{"formula": "first transition state in the aqueous cleavage of the Si-O bond of Si(CH2CH2CF3)(CH3)2-OSiH3 (a cluster model of a silylated oxide or low-k film) by HF2⁻", "case": "3 further explicit waters, etchant at 1 mol/L, associative path; at this point: Si-F forms and 2 H transfers", "xc": "B3LYP-D4/C-PCM", "interatomic distance r(Si-O) for the bond to the departing group [Å]": 1.785, "imaginary frequency magnitude [cm-1]": 93, "forming Si–F bond distance [Å]": 2.170, "entering group–reaction centre–leaving group angle [°]": 178}
{"formula": "transition state of the gas-phase ligand exchange Ti(CH3CH(CH3)O)4 + Si2H6 → TiH(CH3CH(CH3)O)3 + CH3CH(CH3)OSiH2SiH3", "case": "along the singlet reaction coordinate", "xc": "ωB97X-D3(BJ)", "forming Si–O bond length [Å]": 1.86, "MBO of the forming Si–O bond": 0.60}
{"formula": "intermediate formed during F⁻-induced Si–O scission of the SiO2 model cluster Si(OSiH3)2F-OSiH3 in water", "case": "3 further explicit waters, etchant at 1 mol/L, associative path; at this point: adduct", "xc": "B3LYP-D4/C-PCM", "interatomic distance r(Si-O) for the bond to the departing group [Å]": 1.675}
{"formula": "the second transition state in the aqueous cleavage of the Si-O bond of Si(C2H5)(CH3)2-OSiH3 (a cluster model of a silylated oxide or low-k film) by F⁻", "case": "3 further explicit waters, etchant at 1 mol/L, associative path; at this point: Si-O breaks", "xc": "B3LYP-D4/C-PCM", "interatomic distance r(Si-O) for the bond to the departing group [Å]": 2.208, "imaginary frequency magnitude [cm-1]": 72}
{"formula": "third transition state (TS3) on the pathway in which OH⁻ attacks Si(OH)F2-OSiH3 (a cluster representing SiO2) in water and cleaves its Si–O bond", "case": "4 further explicit waters, etchant at 1 mol/L, associative path; at this point: Si-O breaks", "xc": "B3LYP-D4/C-PCM", "interatomic distance r(Si-O) for the bond to the departing group [Å]": 2.610, "imaginary frequency magnitude [cm-1]": 108}
{"formula": "the product complex of the gas-phase silylation Ta(CH3O)5 + Si2H6 → Ta(CH3O)4(SiH3) + SiH3OCH3", "case": "singlet", "xc": "ωB97X-D3(BJ)", "Si-O internuclear distance for the bond formed in going from reactants to products [Å]": 1.75, "Mayer bond index of the Si-O bond that the reaction creates": 0.75}
{"formula": "the first intermediate in the aqueous cleavage of the Si-O bond of Si(OSiH3)2(OH)-OH (a cluster model of SiO2) by HO2⁻ (keeping its O-O bond)", "case": "3 further explicit waters, etchant at 1 mol/L, associative path; at this point: adduct", "xc": "B3LYP-D4/C-PCM", "interatomic distance r(Si-O) for the bond to the departing group [Å]": 1.701}
{"formula": "TS3 (aq.) of Si-O bond hydrolysis in cluster Si(OSiH3)F2-OSiH3 modelling SiO2 by neutral water", "case": "1 further explicit water, in pure water, associative path; at this point: Si-O breaks", "xc": "B3LYP-D4/C-PCM", "interatomic distance r(Si-O) for the bond to the departing group [Å]": 2.259, "imaginary frequency magnitude [cm-1]": 155}